Calculated properties

cubic tetranickel nitride by DFT-r2SCAN -> wavelength (dip in reflectance) 480 nm, reflectance (dip in reflectance) 35 %
RbAgF3 [I4/mcm] by DFT-r2SCAN -> wavelength (dip in reflectance) 630 nm, reflectance (dip in reflectance) 60 %